DFT results

Cr5CsS8 (space group No. 12) by PBEsol+DMFT (remark: not the ground state) => highest long-lived on-site d-electron moment in the paramagnetic (PM) phase 3.114 μB, max. instantaneous d moment 3.329 μB
(100) Mg2P4SiSn surface (space group No. 82), film 5.8 angstroms in thickness by r2SCAN+rVV10 => EA 3.9 eV
S4SeZn5 (space group No. 82) by r2SCAN => electron effective mass m* 0.18 m_0
CaZnGe (space group P63/mmc), neutral Ge vacancy, 24-atom cell, from the pure elements by HSE06 (remark: doubtful: it includes the strain energy of another functional's geometry) => formation energy 2.5 eV